Simulation summary

As measured, HfO2 (phase not stated) has a smallest direct gap of 5.9 eV. hafnium oxide (HfO2) (space group P42/nmc) was studied in PBEsol+SOC, where its computed smallest valence-to-conduction band gap at the same k-point equals 4.632 eV.